Calculated properties

Within HSE06, AlNbPt2 [#123] (remark: without LO-TO splitting) is found to have a highest Γ-point phonon frequency of 339 cm^-1.